Simulation summary

When the neutral Ru_Ga defect (5-fold site) in tetragonal LaRuNiGa₂ in P4/nmm, No. 129 (supercell of 30 atoms) is calculated with r2SCAN+SOC, the density of states N(E) averaged over approximately EF ± 0.4 eV is 0.697 states/eV per atom.
We ran DFT-r2SCAN on the Sc_Zr defect (14-fold site) in tetragonal Zr₃Sb₄ in I4/mmm, No. 139 (1 of 15 replaced) and found that its density of states N(E) averaged over approximately EF ± 0.4 eV is 0.466 states/eV per atom.
When hexagonal NbNi₇ in P6̄m2, No. 187 is calculated with DFT-r2SCAN (remark: doubtful: the average over energy may be far from the value at the Fermi level itself, and can even change the other way), the density of states N(E) averaged over approximately EF ± 0.4 eV is 1.399 states/eV per atom.
When Ga substituting for Al (site 1 of 2) in MnAl3 in I4/mmm (1 in 27) is calculated with DFT-r2SCAN (remark: doubtful: the average over energy may be far from the value at the Fermi level itself, and can even change the other way), the density of states N(E) averaged over approximately EF ± 0.4 eV is 0.286 states/eV per atom and the near-EF spin polarization is 30.53 %.
We ran DFT-r2SCAN on hexagonal TaNbCN in P6₃mc, No. 186 and found that its density of states N(E) averaged over approximately EF ± 0.4 eV is 0.299 states/eV per atom.
When a neutral H interstitial in ZrRh8Sb2 in Immm (33-atom cell) is calculated with DFT-r2SCAN, the density of states N(E) averaged over approximately EF ± 0.4 eV is 0.719 states/eV per atom.
When the neutral V_Ir defect in rhombohedral Y₂IrNi₃ in R3̄m, No. 166 (supercell of 24 atoms) is calculated with DFT (LDA), the density of states N(E) averaged over approximately EF ± 0.4 eV is 0.809 states/eV per atom.
We ran DFT-r2SCAN on monoclinic Ge₂Si₃C₂ in Cm, No. 8 and found that its density of states N(E) averaged over approximately EF ± 0.4 eV is 0.131 states/eV per atom.
When the neutral V_In defect (10-fold site) in monoclinic Au₃In₄ in C2/m, No. 12 (supercell of 28 atoms) is calculated with DFT-r2SCAN, the density of states N(E) averaged over approximately EF ± 0.4 eV is 0.358 states/eV per atom.
When the P_Se defect (next to 2 Cu and 2 Rh) in monoclinic Cu₂RhSe₄ in P2/m, No. 10 (1 of 16 replaced) is calculated with DFT-r2SCAN, the density of states N(E) averaged over approximately EF ± 0.4 eV is 0.387 states/eV per atom.
When the Pt_Pd defect in orthorhombic HfPd in Cmcm, No. 63 (1 of 12 replaced) is calculated with DFT (LDA), the density of states N(E) averaged over approximately EF ± 0.4 eV is 0.701 states/eV per atom.
When hexagonal Y₁₀Ga₃Bi₃ in P6̄2m, No. 189 is calculated with r2SCAN+SOC, the density of states N(E) averaged over approximately EF ± 0.4 eV is 0.633 states/eV per atom.
When tetragonal CaLa₄Te₅ in I4/m, No. 87 is calculated with HSE12, the density of states N(E) averaged over approximately EF ± 0.4 eV is 0.429 states/eV per atom.
We ran TASK on rhombohedral HfInSe₂ in R3m, No. 160 and found that its density of states N(E) averaged over approximately EF ± 0.4 eV is 0.363 states/eV per atom.
When the neutral Heᵢ defect in monoclinic CsPd₂F₅ in C2/m, No. 12 (supercell of 32 atoms) is calculated with DFT-r2SCAN (remark: doubtful: the cells may differ in a second way, such as a distortion that only some of them made, so their differences needn't come from the stated change), the density of states N(E) averaged over approximately EF ± 0.4 eV is 0.260 states/eV per atom.
When tetragonal Zr₃RuZn₂ in P4/mmm, No. 123 is calculated with DFT (LDA), the density of states N(E) averaged over approximately EF ± 0.4 eV is 0.572 states/eV per atom.
When the Tl_Al defect in tetragonal Zr₂AgAl in P4/mmm, No. 123 (1 of 8 replaced) is calculated with DFT-HSE06, the density of states N(E) averaged over approximately EF ± 0.4 eV is 0.636 states/eV per atom.
When the Pb_Mg defect in tetragonal MgPt₂ in I4₁/amd, No. 141 (1 of 8 replaced) is calculated with DFT-PBEsol, the density of states N(E) averaged over approximately EF ± 0.4 eV is 0.444 states/eV per atom.
When Sc8As4S3 in C2/m is calculated with MS-PBEl, the density of states N(E) averaged over approximately EF ± 0.4 eV is 0.395 states/eV per atom.
We ran vdW-DF2 on trigonal TiV₅S₆ in P3̄1m, No. 162 and found that its density of states N(E) averaged over approximately EF ± 0.4 eV is 1.049 states/eV per atom.
We ran r2SCAN+SOC on the In_Si defect in rhombohedral SrNiSi₂ in R3̄m, No. 166 (1 of 16 replaced) and found that its density of states N(E) averaged over approximately EF ± 0.4 eV is 0.374 states/eV per atom.
We ran r2SCAN+SOC on the neutral Ga_Se defect (site 1 of 2) in monoclinic Y₆GaAs₂Se₃ in C2/m, No. 12 (supercell of 36 atoms) and found that its density of states N(E) averaged over approximately EF ± 0.4 eV is 0.279 states/eV per atom.
We ran AM05 on Pd3NiSi4 in Pm and found that its density of states N(E) averaged over approximately EF ± 0.4 eV is 0.297 states/eV per atom.
When the neutral Pd_Hf defect in hexagonal HfTaPd₆ in P6₃/mmc, No. 194 (supercell of 32 atoms) is calculated with r2SCAN+D3(BJ), the density of states N(E) averaged over approximately EF ± 0.4 eV is 0.359 states/eV per atom.
When orthorhombic Ti₄Cu₅Ag in Cmmm, No. 65 is calculated with HISS, the density of states N(E) averaged over approximately EF ± 0.4 eV is 0.390 states/eV per atom, the near-EF spin polarization is -4.21 % and the highest spin moment of any atom is 0.876 μB.
When the neutral Cᵢ defect in trigonal Pt₃Au₂ in P3̄m1, No. 164 (supercell of 35 atoms) is calculated with OFR2, the density of states N(E) averaged over approximately EF ± 0.4 eV is 0.775 states/eV per atom.
We ran r2SCAN+D3(BJ) on Ti3Pd5 in P4/mmm and found that its density of states N(E) averaged over approximately EF ± 0.4 eV is 0.688 states/eV per atom.
We ran DFT-HSE06 on the Mo_V defect (next to 12 V and 2 Zn) in tetragonal V₈Zn in I4/mmm, No. 139 (1 of 24 replaced) (remark: doubtful: the cells may differ in a second way, such as a distortion that only some of them made, so their differences needn't come from the stated change) and found that its density of states N(E) averaged over approximately EF ± 0.4 eV is 0.786 states/eV per atom.
When the neutral Al_Mg defect in trigonal MgAu₂ZnAl in P3m1, No. 156 (supercell of 30 atoms) is calculated with DFT-PBEsol, the density of states N(E) averaged over approximately EF ± 0.4 eV is 0.251 states/eV per atom.
When the neutral Ca_Ir defect in orthorhombic CaMg₄Ir in Pmma, No. 51 (supercell of 24 atoms) is calculated with r2SCAN+rVV10, the density of states N(E) averaged over approximately EF ± 0.4 eV is 0.538 states/eV per atom.
When a neutral Hf vacancy (next to 3 Hf, 1 Mo and 12 V) in Hf3V8Mo in Cm (36-atom cell) is calculated with HISS, the density of states N(E) averaged over approximately EF ± 0.4 eV is 0.792 states/eV per atom.
We ran DFT-r2SCAN on the Cr_V defect in hexagonal Nb₃VS₆ in P6₃22, No. 182 (1 of 4 replaced) and found that its density of states N(E) averaged over approximately EF ± 0.4 eV is 0.137 states/eV per atom, its near-EF spin polarization is 76.16 %, its net μ_spin per cell is 9.078 μB and its highest spin moment of any atom is 2.929 μB.